| Formula | Space group | Functional | Atomic volume [Å^3/atom] |
|---|---|---|---|
| FeCo2Pt5 | Cm | EAM (force field) | 13.4 |